Relaxed structures from a DFT study of the reaction Ru(chd)(CO)3* + O* → Ru(cyclo[CH2CHCHCHCHCH])(CO)3* + OH* on Ru(10-15) precovered with 5.9 O per nm²

They can include metastable forms and reference structures, such as a clean host or a free molecule. Learned potentials proposed many of the starting structures, and made any amorphous part.

A slab (O10Ru100), relaxed in rev-vdW-DF2 with the first 50 atoms held:
110
Lattice="14.2115 0 0 -6.4626 11.9131 0 0 0 25" pbc="T T F"
Ru 7.378 0.919 6
Ru 6.086 3.301 6
Ru 4.793 5.684 6
Ru 3.501 8.067 6
Ru 2.208 10.449 6
Ru 0.273 0.148 6.134
Ru -1.02 2.53 6.134
Ru -2.312 4.913 6.134
Ru -3.605 7.296 6.134
Ru -4.897 9.678 6.134
Ru 4.793 1.058 6.803
Ru 3.501 3.441 6.803
Ru 2.208 5.824 6.803
Ru 0.916 8.206 6.803
Ru -0.377 10.589 6.803
Ru 11.899 0.287 6.937
Ru 10.607 2.67 6.937
Ru 9.314 5.053 6.937
Ru 8.022 7.435 6.937
Ru 6.729 9.818 6.937
Ru 2.208 1.198 7.607
Ru 0.916 3.581 7.607
Ru -0.377 5.963 7.607
Ru -1.669 8.346 7.607
Ru -2.962 10.729 7.607
Ru 9.314 0.427 7.741
Ru 8.022 2.81 7.741
Ru 6.729 5.192 7.741
Ru 5.437 7.575 7.741
Ru 4.144 9.957 7.741
Ru -0.377 1.338 8.411
Ru -1.669 3.72 8.411
Ru -2.962 6.103 8.411
Ru -4.254 8.485 8.411
Ru -5.547 10.868 8.411
Ru 6.729 0.567 8.544
Ru 5.437 2.949 8.544
Ru 4.144 5.332 8.544
Ru 2.852 7.714 8.544
Ru 1.559 10.097 8.544
Ru 11.25 1.477 9.214
Ru 9.957 3.86 9.214
Ru 8.665 6.242 9.214
Ru 7.372 8.625 9.214
Ru 6.08 11.008 9.214
Ru 4.144 0.706 9.348
Ru 2.852 3.089 9.348
Ru 1.559 5.471 9.348
Ru 0.267 7.854 9.348
Ru -1.026 10.237 9.348
Ru 8.67 1.62 10.009
Ru 7.385 4.016 10.024
Ru 6.061 6.372 9.986
Ru 4.807 8.766 10.026
Ru 3.501 11.151 10.01
Ru 1.571 0.856 10.136
Ru 0.275 3.231 10.141
Ru -1.007 5.611 10.136
Ru -2.307 8.001 10.136
Ru -3.596 10.379 10.131
Ru 6.094 1.742 10.792
Ru 4.777 4.138 10.821
Ru 3.497 6.522 10.807
Ru 2.193 8.905 10.809
Ru 0.913 11.304 10.791
Ru 13.169 0.976 10.926
Ru 11.88 3.368 10.925
Ru 10.567 5.741 10.934
Ru 9.315 8.136 10.93
Ru 7.992 10.492 10.932
Ru 3.466 1.881 11.61
Ru 2.179 4.258 11.626
Ru 0.881 6.655 11.633
Ru -0.405 9.03 11.603
Ru 10.573 1.11 11.747
Ru 9.289 3.497 11.748
Ru -1.695 11.42 11.662
Ru 8.047 5.862 11.78
Ru 6.716 8.312 11.78
Ru 5.405 10.638 11.753
Ru 0.972 2.067 12.36
Ru -0.313 4.455 12.361
Ru -1.621 6.828 12.359
Ru -2.892 9.22 12.363
Ru -4.222 11.595 12.358
Ru 7.976 1.251 12.488
Ru 6.707 3.602 12.46
Ru 5.354 5.985 12.528
Ru 4.075 8.44 12.473
Ru 2.845 10.783 12.456
Ru 12.516 2.168 13.126
Ru 11.245 4.569 13.14
Ru 10.011 6.954 13.149
Ru 8.701 9.367 13.148
Ru 7.371 11.697 13.139
O 6.978 6.869 13.186
Ru 5.504 1.376 13.29
Ru 0.286 11.009 13.286
Ru 4.157 3.84 13.366
Ru 2.896 6.193 13.357
Ru 1.606 8.542 13.357
O -0.028 1.54 14.005
O -1.304 3.909 14.004
O -2.55 6.299 14.046
O -3.854 8.706 14.031
O -5.167 11.108 14.052
O 4.718 2.389 14.594
O 0.699 9.798 14.589
O 3.445 4.938 14.721
O 2.161 7.352 14.711
